First-principles data

At the LDA level, the monoclinic CoNiSi4 (0 0 1) surface in C2/m (12.8 Å slab) shows a work function Φ of 5.24 eV.
According to PBE, the hexagonal TaInSe2 (11-20) surface in P-6m2 (6.8 Å slab) has a work function Φ of 4.42 eV.
At the PBEsol level, the rhombohedral Si2CGe (11-20) surface in R3m (8.4 Å slab) shows a work function Φ of 4.44 eV.
At the PBEsol level, the tetragonal Hf4N3 (1 0 0) surface in I4/mmm (4.5 Å slab) shows a work function Φ of 2.70 eV.
At the PBE level, the trigonal VSiC2 (11-20) surface in P3m1 (4.7 Å slab) shows a work function Φ of 4.58 eV.
At the r2SCAN level, the cubic CsRb3 (1 1 0) surface in Fm-3m (8.0 Å slab) shows a work function Φ of 2.15 eV.
According to r2SCAN, the (010) surface of NiCuAl in Imm2 (5.0 Å film) has a work function Φ of 4.43 eV.
According to r2SCAN, the tetragonal RuNi2Si6 (1 0 0) surface in I4/mmm (5.8 Å slab) has a work function Φ of 5.00 eV.